Task: estimate the rVV10 result for a sheet of TlOCl (Pmmn) (1 layer).
Answer: calculated band gap 0.9 eV

Q: What does DFT (PBEsol) give for NbMoW4CN5 (Pm)?
A: The calculated band gap is 0.0 eV.

Task: estimate the HSE12s result for MnFe (P-6m2).
Answer: calculated band gap 0.0 eV

Task: estimate the GW (G₀W₀@r2SCAN) result for In3P2As (C2).
Answer: calculated band gap 1.0 eV

Task: estimate the hybrid DFT (HSE06) result for the (110) face of ScHf4Rh5 (P4/mmm) (9.2 Å thin film).
Answer: calculated band gap 0.0 eV

Task: estimate the hybrid DFT (HSE06) result for the (010) face of Ba2CuZn (Amm2) (14.0 Å thin film).
Answer: calculated band gap 0.0 eV

Q: What does DFT (r2SCAN) give for the (110) face of Rb2TeSe2 (Cmc21) (6.3 Å thin film)?
A: The calculated band gap is 1.7 eV.

Q: What does HSE12s give for In4GaTe5 (Immm)?
A: The calculated band gap is 0.0 eV.

Task: estimate the hybrid DFT (HSE06) result for the (100) face of Mn2CoAl2B2 (Cmmm) (7.1 Å thin film).
Answer: calculated band gap 0.0 eV

Q: What does hybrid DFT (HSE06) give for the (100) face of Rh2O3 (Pbcn) (3.6 Å thin film)?
A: The calculated band gap is 1.8 eV.
Experimentally, bulk Rh2O3 (corundum, R-3c) has an optical gap of 1.22 eV (298 K, indirect, reflectance).

Task: estimate the DFT (LDA) result for Sb6Se6TeS2 (Cm).
Answer: calculated band gap 0.3 eV

Q: What does hybrid DFT (HSE06) give for Zn4Ge4TeSe3 (P3m1) (remark: doubtful: this method may have relaxed the cell to another structure than the given one)?
A: The calculated band gap is 0.2 eV.